Simulation summary

Formula & Symmetry & Functional & Result \\
\hline
PdInF$_{5}$ & No. 5 & r2SCAN meta-GGA & site magnetic moment (max.) 1.39 μ_B; J$_{s}$ 0.00 T; energy by which FM order is favored over the best competing order -85 meV per magnetic atom \\
BaLaV$_{2}$O$_{6}$ & No. 3 & r²SCAN+U & density 6.48 g/cm^3; energy relative to the most stable decomposition products 21 meV per atom \\